{"compound": "CaAl12Si4O27", "space_group": "P-3", "method": "r2SCAN shifted to the HSE06 gap", "onset of direct absorption at 1 per μm [eV]": 7.73, "calculated onset above band gap [eV]": 0.22, "onset of direct absorption at 10 per μm [eV]": 8.75, "direct absorption at 589 nm [per μm]": 0.00, "efficiency of an ideal solar cell 0.5 μm thick by direct absorption [%]": 0.0}
{"compound": "Rb2ZnPd2O6", "space_group": "C2/m", "method": "r2SCAN shifted to the HSE06 gap", "onset of direct absorption at 1 per μm [eV]": 3.00, "calculated onset above band gap [eV]": 0.04, "onset of direct absorption at 10 per μm [eV]": 3.46, "direct absorption at 589 nm [per μm]": 0.00, "efficiency of an ideal solar cell 0.5 μm thick by direct absorption [%]": 4.4}
{"compound": "Mg(SH)Cl", "space_group": "P63mc", "method": "r2SCAN+rVV10 shifted to the HSE06 gap", "onset of direct absorption at 1 per μm [eV]": 6.02, "calculated onset above band gap [eV]": 1.20, "onset of direct absorption at 10 per μm [eV]": 6.56, "direct absorption at 589 nm [per μm]": 0.00, "efficiency of an ideal solar cell 0.5 μm thick by direct absorption [%]": 0.0}
{"compound": "Ba2AcNbO6", "space_group": "R-3", "method": "r2SCAN shifted to the HSE06 gap", "onset of direct absorption at 1 per μm [eV]": 5.01, "calculated onset above band gap [eV]": 0.28, "onset of direct absorption at 10 per μm [eV]": 5.52, "direct absorption at 589 nm [per μm]": 0.00, "efficiency of an ideal solar cell 0.5 μm thick by direct absorption [%]": 0.0}